Simulation summary

Formula	Theory	Remark	Static dielectric constant
amorphous GeTeSeS (atomic ratio Ge:Te:Se:S = 29:37:28:6)	r2SCAN meta-GGA	a learned potential made the glass	15.3
amorphous Zn21.4Ga13.7Sn7.7O57.3	r2SCAN meta-GGA	a learned potential made the glass	13.5